{"compound": "TaW3Si8", "space_group": "P4/mmm", "system": "neutral Si vacancy (next to 5 Si, 2 Ta and 3 W), 24-atom cell", "method": "DFT-r2SCAN", "electronic density of states near the Fermi level (within about 0.4 eV) [states/eV per atom]": 0.341}
{"compound": "RuIr₂NiSi₈", "space_group": "Cmmm, orthorhombic", "system": "Ga(Ir), 1/4 substitution", "method": "rev-vdW-DF2", "electronic density of states near the Fermi level (within about 0.4 eV) [states/eV per atom]": 0.292}
{"compound": "Si₄CGe₃", "space_group": "R3m, rhombohedral", "method": "DFT-PBEsol", "electronic density of states near the Fermi level (within about 0.4 eV) [states/eV per atom]": 0.088}
{"compound": "NiCuAl", "space_group": "P3m1, trigonal", "system": "Ni(Al) (q = 0), 27-atom host supercell", "method": "vdW-DF-C09", "remark": "doubtful: the average over energy may be far from the value at the Fermi level itself, and can even change the other way", "electronic density of states near the Fermi level (within about 0.4 eV) [states/eV per atom]": 0.618}
{"compound": "Ta2CP", "space_group": "P4/mmm", "method": "DFT (LDA)", "electronic density of states near the Fermi level (within about 0.4 eV) [states/eV per atom]": 0.456, "ΔH_mix relative to TaC (Fm3̄m) and TaP (Fm3̄m) [meV per atom]": 358.2}
{"compound": "Hf₃TaTi₄Si₈", "space_group": "Pm, monoclinic", "method": "DFT-PBEsol", "electronic density of states near the Fermi level (within about 0.4 eV) [states/eV per atom]": 0.388}
{"compound": "W2MoN3", "space_group": "P-6m2", "system": "neutral N vacancy (next to 3 Mo and 3 W), 24-atom cell", "method": "DFT-PBEsol", "electronic density of states near the Fermi level (within about 0.4 eV) [states/eV per atom]": 0.448}
{"compound": "pyrite-type palladium diarsenide", "method": "DFT-r2SCAN", "electronic density of states near the Fermi level (within about 0.4 eV) [states/eV per atom]": 0.240}
{"compound": "tungsten mononitride (WN)", "space_group": "P6₃/mmc, hexagonal", "method": "vdW-DF", "electronic density of states near the Fermi level (within about 0.4 eV) [states/eV per atom]": 0.342}
{"compound": "WTaO₄", "space_group": "P4̄2₁m, tetragonal", "method": "DFT-r2SCAN", "electronic density of states near the Fermi level (within about 0.4 eV) [states/eV per atom]": 0.346}
{"compound": "FeSi-type ZrSb (001) surface", "system": "11.2-Å-thick slab", "method": "DFT-r2SCAN", "electronic density of states near the Fermi level (within about 0.4 eV) [states/eV per atom]": 0.515}
{"compound": "KCoNiIn₉", "space_group": "P6̄m2, hexagonal", "method": "DFT-PBEsol", "electronic density of states near the Fermi level (within about 0.4 eV) [states/eV per atom]": 0.324, "ΔH_mix relative to KCo₂In₉ (P6/mmm) and KNi₂In₉ (P6/mmm) [meV per atom]": 0.372}
{"compound": "TaNbCN", "space_group": "P3m1, trigonal", "method": "DFT-PBE", "electronic density of states near the Fermi level (within about 0.4 eV) [states/eV per atom]": 0.401}
{"compound": "WMoS₂Te₂", "space_group": "Pm, monoclinic", "system": "As(S) (site 4 of 4), As doping level: 25%", "method": "PBE+D3(BJ)", "remark": "doubtful: the average over energy may be far from the value at the Fermi level itself, and can even change the other way", "electronic density of states near the Fermi level (within about 0.4 eV) [states/eV per atom]": 0.355}
{"compound": "ordered Ge₀.₂₅Sn₀.₃₇₅Si₀.₃₇₅", "space_group": "R3m, rhombohedral", "method": "SCAN", "electronic density of states near the Fermi level (within about 0.4 eV) [states/eV per atom]": 0.052}
{"compound": "Co3Pt2Ni3", "space_group": "P4mm", "system": "Zn substituting for Co (next to 4 Co, 4 Ni and 4 Pt), 8.33% Zn", "method": "DFT-r2SCAN", "electronic density of states near the Fermi level (within about 0.4 eV) [states/eV per atom]": 0.913, "degree of spin polarisation around EF [%]": -67.80, "M_tot per cell [μB]": 33.32, "largest local spin magnetic moment μ_spin [μB]": 2.061}